Simulation summary

- Cd5SSeTe3 [R3m], +0.8% uniaxial strain along [0001]: r2SCAN V/N 32.0 A^3/atom